rhodium acetylacetonate complex Rh(acac)2 adsorbed on Rh(211), acac: acetylacetonate
functional: rev-vdW-DF2
shortest Rh-Rh bond length at the adsorbate/surface interface: 2.57 Å
shortest C–Rh bond length between adsorbate and surface: 2.16 Å
shortest O–Rh bond length between adsorbate and surface: 2.00 Å
d_max(C-C) within the adsorbate: 1.51 Å
maximum C-O bond length within the adsorbate: 1.32 Å
maximum Rh-O bond length within the adsorbate: 2.19 Å